1. methylated amorphous SiO2 (a model of SiOCH), with 2.8 Si-CH3 and 1.4 OH per nm², reaction O-H* + Ru(chd)(CO)3 → O-Ru(CO)3(chd·H)* (Ru(chd)(CO)3 = tricarbonyl(1,3-cyclohexadiene)ruthenium), 1.45 nm² cell, gas at 10 Pa: transition-state theory on rev-vdW-DF2//r2SCAN+rVV10 (remark: this method missed its lab check on sticking probabilities; one patch of a glass that a learned potential made; the slab may have a lower form) Ea(from adsorbed state, 250 °C) in the Arrhenius rate law 1.21 eV, log10 of the first-order rate constant for reaction of the adsorbed species, in s⁻¹, at 250 °C 0.1, common logarithm of the rate coefficient for the reverse process (per second) at 250 °C 4.5, log10(forward TOF / s⁻¹) at 250 °C, without the back reaction -9.4
2. bare (110) face of molybdenum, reaction Mo(MeCp)(CO)2(NO) → O* + C8H7MoNO2* (Mo(MeCp)(CO)2(NO) = dicarbonyl(methylcyclopentadienyl)(nitrosyl)molybdenum) at a full inhibitor layer of butanethiol (bound by BuSH → C4H9S* + ½ H2; 5.9 per nm²), 1.54 nm² slab cell, gas phase at 10 Pa: transition-state theory on r2SCAN+rVV10 (remark: not checked against measurements; from a constrained structure, not a true saddle; the top may be a constrained point on the way into the layer; with estimated vibrations) Ea(from adsorbed state, 250 °C) in the Arrhenius rate law 3.71 eV, log10 of the frequency factor for reaction of the adsorbed molecule in s⁻¹ at 250 °C 10.0, log10 of the first-order rate constant for reaction of the adsorbed species, in s⁻¹, at 250 °C -25.7, base-10 logarithm of the reactive sticking coefficient, 250 °C -40.3